crystal; symmetry; case; functional; remark; result; measured
tetragonal SrNbNO2; I4cm, #108; -1% uniaxial strain along [110]; DFT (PBEsol); -; "strain energy 1.050 meV per atom; uniaxial stress (+ tensile, − compressive) -2.574 GPa"; -
tetragonal SrMgBiH; P4/nmm, #129; -; hybrid DFT (HSE06); -; lowest zone-center optical phonon frequency (negative if imaginary) 65.97 cm-1; -
tetragonal MgCdSn2P4; I-4, #82; -; PET-OMat-S+D3(BJ) (machine-learned potential); -; volume 24.9 Å³/atom; -
In2O3; C2/m; on the lattice of Y2O3; DFT (r2SCAN); -; calculated band gap 0.64 eV; In2O3 (Ia-3): optical gap = 3.75 eV (direct, undoped)
monoclinic Cu2InScO4; P2/m, #10; -; DFT (PBEsol); -; Θ_D (elastic) 376.7 K; -
Ni8Li3Cu; P-3m1; -; PET-OMat-S (machine-learned potential); -; formation enthalpy -0.01 eV per atom; -
orthorhombic TiPt5; Cmmm, #65; -; hybrid DFT (HSE06); -; volume 15.0 Å³/atom; -
tetragonal Zr3PdZn2; P4mm, #99; -; DFT (PBEsol); -; compression modulus 124 GPa; -
orthorhombic CdZn2S2Te; Imm2, #44; -; PET-MAD-S 1.6 (machine-learned potential); -; volume 24.2 Å³/atom; -
HfNbP; P-62m; -; DFT (PBEsol); -; formation enthalpy -1.01 eV per atom; -
monoclinic CaCdAl8O14; C2, #5; +1.5% uniaxial strain along [010], other dimensions held; DFT (r2SCAN); -; calculated smallest valence-to-conduction band gap at the same k-point 3.921 eV; -
cubic VMnAl2; F-43m, #216; -3% uniaxial strain along [110]; HLE17; doubtful; calculated band gap 0.00 eV; -
tetragonal Rb2CrBr4; I4/mmm, #139; on the lattice of Rb2CrCl4; hybrid DFT (HSE06); doubtful; calculated band gap 0.22 eV; -
orthorhombic ScRhAgAu; Pmmm, #47; -; hybrid DFT (HSE06); doubtful: it includes the strain energy of another functional's geometry; formation enthalpy -0.65 eV per atom; -
V2Ru3; I4/mmm; -; DFT (PBEsol); -; "density of states within about 0.2 eV of the Fermi energy 0.871 states/eV per atom; Voigt–Reuss–Hill shear modulus 102.9 GPa; E_VRH 273.6 GPa; C11 398.2 GPa; C12 203.3 GPa; C13 204.9 GPa"; -
tetragonal Mg4ZnS4Te; I-4, #82; -; hybrid DFT (HSE06); -; formation enthalpy -1.31 eV per atom; -